crystal & space group & functional & result \\
\hline
BPd$_4$ & R-3m & WC & DOS near E$_F$ (about ±0.2 eV) 0.578 states/eV per atom \\
TiTaNiGe5 & P4/mmm & vdW-DF & calculated bandgap 0.0 eV \\
H$_2$OSe & Pca2$_1$ & HSE06+D3 & volume per atom 13 Å3/atom \\
MnNi5Zn6 & Immm & rMS-RPBEl & total magnetic moment per atom 0.3 μB/atom \\